Ga<sub>2</sub>AlAs<sub>2</sub>P (I-4m2) was studied in HSE06@PBE, where its computed widest band gap in the vicinity of the Fermi level equals 1.830 eV and its computed ε(lowest unoccupied) − ε(highest occupied) equals 1.830 eV. Within DFT (PBEsol), KLiHfN<sub>2</sub> (P-4m2) is found to have a highest zone-center phonon frequency of the computed cell of 760.2 cm⁻¹. NiSe (P4/nmm) was studied in DFT-LDA (remark: doubtful: it includes the strain energy of another functional's geometry), where its ΔE<sub>f</sub> equals -0.14 eV per atom. Measurements on NiSe (phase not stated) find a formation enthalpy of -74.893 kJ/mol, or -0.38811 eV/atom. Within AM05, MnHg<sub>2</sub>S<sub>3</sub> (I-4m2) is found to have a largest local magnetic moment (spin contribution) of 4.208 μB. B<sub>6</sub>N<sub>3</sub>As<sub>2</sub>P (P31m) was studied in HSE06 hybrid DFT, where its computed smallest valence-to-conduction band gap at the same k-point equals 0.900 eV. L12 Fe<sub>3</sub>Ga (Pm-3m) was studied in DFT (PBEsol), where its total magnetic moment per atom equals 1.71 μ_B/atom. Within rev-vdW-DF2, a (11-20) slab of ordered Sc<sub>0.5</sub>In<sub>0.5</sub>N (film thickness ~8 Å, {110}-oriented with respect to the parent cubic axes) is found to have an E<sub>vac</sub> − E<sub>F</sub> of 4.23 eV. Within rev-vdW-DF2, the neutral H<sub>i</sub> defect in Hf<sub>3</sub>C<sub>2</sub>N (Immm) (30-atom host supercell, chemical potentials taken from the elemental phases) (remark: doubtful: it includes the strain energy of another functional's geometry) is found to have an E<sub>f</sub> of 1.57 eV. Within PET-OMat-S (machine-learned potential), CdSn<sub>2</sub>Cl<sub>6</sub> (P-31m) is found to have an elastic stiffness c11 of 38.44 GPa, an elastic stiffness c12 of 38.66 GPa, an elastic stiffness c13 of 27.28 GPa, an elastic stiffness c33 of 38.90 GPa and an elastic stiffness c44 of -5.72 GPa. Within r2SCAN+D3(BJ), the (11-20) surface of Li5NCl2 (R-3m) (3.6 Å film) is found to have an EA of 1.65 eV. Fe<sub>3</sub>Co<sub>4</sub>Ni<sub>5</sub> (Pm) was studied in DFT (PBEsol), where its DOS within ~0.4 eV of E<sub>F</sub> equals 0.892 states/eV per atom, its spin polarization near the Fermi level equals -43.23 % and its largest local magnetic moment (spin contribution) equals 2.667 μB. Within WC, TiO<sub>2</sub>(B) (remark: doubtful: it includes the strain energy of another functional's geometry) is found to have a ΔE<sub>f</sub> of -3.14 eV per atom. As measured, TiO2 (phase not stated) has a formation enthalpy of -944.7 kJ/mol (298 K).